First-principles data

| formula | space group | method | result |
|---|---|---|---|
| Dy2PtAl6Si4 | R-3m | r²SCAN | volume-normalised absorption cross-section of a small spherical particle in water over 400–700 nm 13 μm²/μm³; volume-normalised absorption cross-section of a small spherical particle in water over 700–1350 nm 5.6 μm²/μm³ |
| Ba3In9Bi2 | Immm, no. 71 | r²SCAN | ρλ along the worst axis 37.3 ×10⁻¹⁶ Ω m² |
| KAg3Cl4 | I-42m | r2SCAN+rVV10 | EFG V_zz (K) 0.40 ×10²¹ V/m²; EFG asymmetry parameter η at the K site 0.00; magnitude of the K quadrupole coupling constant 0.589 MHz; highest pure quadrupole resonance frequency of potassium 0.295 MHz; EFG V_zz (Cl) -7.82 ×10²¹ V/m²; EFG asymmetry parameter η at the Cl site 0.90 |
| Ca8Al2Sn | Immm, no. 71 | r²SCAN | mass per unit volume 2.36 g cm⁻³ |
| La2Cu5Ge3 | Ibam | r²SCAN | cell volume per atom 17.8 Å3/atom |
| In4GaSn4 | P2/m, no. 10 | r²SCAN | N(E_F) 0.51 per eV per atom |
| Ca3Pt2In3 | P-62m | r²SCAN | ρλ along the worst axis 20.8 ×10⁻¹⁶ Ω m² |
| thallium(I) hydroxide | P21, no. 4 | r2SCAN+rVV10 | cell volume per atom 16.0 Å3/atom |
| C8H13N2O5P | Pc, no. 7 | r2SCAN+rVV10 | band gap pressure coefficient -113 meV/GPa; calculated volume deformation potential of the band gap a_V 1.81 eV; calculated logarithmic volume derivative of the minimum direct bandgap 0.92 eV; incompressibility K 16.0 GPa |
| CsK2Ag3P2 | R-3m, no. 166 | r2SCAN+rVV10 | 5p-projected electron count per Cs site in the occupied bands 6.0; centroid of the occupied Cs 5p PDOS (E_VBM = 0) -9.30 eV; 3p-projected electron count per K site in the occupied bands 6.0; centroid of the occupied K 3p PDOS (E_VBM = 0) -14.47 eV; 4d-projected electron count per Ag site in the occupied bands 9.8; centroid of the occupied Ag 4d PDOS (E_VBM = 0) -4.22 eV |
| LaAu2In3 | C2/m | r²SCAN | volume-normalised absorption cross-section of a small spherical particle in water over 400–700 nm 16 μm²/μm³; volume-normalised absorption cross-section of a small spherical particle in water over 700–1350 nm 3.4 μm²/μm³ |
| MgZr2Ga2 | P4/mbm, no. 127 | r²SCAN | N(E_F) 0.32 per eV per atom |
| YMgSn2 | I-42m, no. 121 | r²SCAN | ρλ along the worst axis 58.5 ×10⁻¹⁶ Ω m² |
| SrIrGa4 | Pmma, no. 51 | r²SCAN | Drude plasma frequency 3.80 eV; root mean square (RMS) electron velocity on the Fermi surface 6.33 ×10⁵ m/s; ρ·λ 22.8 ×10⁻¹⁶ Ω m²; smallest intraband plasma frequency 3.14 eV; maximum plasma frequency 4.48 eV; ρ × λ (best axis) 17.3 ×10⁻¹⁶ Ω m² |
| HfMoCu | P4/nmm, no. 129 | r²SCAN | average atomic basin volume of hafnium from Bader analysis 14.3 Å^3; average atomic basin volume of molybdenum from Bader analysis 18.7 Å^3; average atomic basin volume of copper from Bader analysis 15.3 Å^3 |
| La5Ga2Sn | I4/mcm | r²SCAN | magnetization 0.017 T; electron spin polarisation at ε_F -19 % |
| NiMoF6 | R-3, no. 148 | r2SCAN+U | bulk-to-shear modulus ratio 1.09; compressional wave velocity 3.97 km/s; transverse speed of sound 2.55 km/s; average sound velocity 2.80 km/s; Debye characteristic temperature 356 K; minimum lattice contribution to the thermal conductivity 0.92 W m-1 K-1 |
| MgHfCl6 | P-31c, no. 163 | HSE | calculated bandgap energy 5.42 eV |
| Ag3Ni2PtO6 | C2/m | r2SCAN+U | silver 4d density of states at the Fermi energy per eV per silver atom 0.22; nickel 3d density of states at the Fermi energy per eV per nickel atom 0.42; platinum 5d density of states at the Fermi energy per eV per platinum atom 0.57; oxygen 2p density of states at the Fermi energy per eV per oxygen atom 0.48 |
| Cs2TlMn2Cl7 | I4/mmm, no. 139 | r2SCAN+U+rVV10 | nearest-neighbour Mn–Cl distance 2.51 angstrom; nearest-neighbour Cs–Cl distance 3.46 angstrom; nearest-neighbour Tl–Cl distance 3.49 angstrom |
| EuGe | Cmcm, no. 63 | r²SCAN | shear modulus 34.7 GPa; modulus of elasticity 84.8 GPa; Poisson's ratio ν 0.22; mass per unit volume 7.13 g cm⁻³; incompressibility K 50.7 GPa; A_U 0.48 |
| Cs2KRhH6 | Fm-3m, no. 225 | HSE | calculated smallest valence-to-conduction band separation at the same k-point 4.15 eV; calculated E_gap with SO coupling 3.98 eV; calculated min. direct gap (incl. SOC) 4.05 eV |
| CsNa3Tl2I6 | C2/m | r2SCAN+rVV10 | E_f -1.24 eV/atom |
| Rh5BeGa4 | P4/mmm | r²SCAN | E_f -0.73 eV/atom |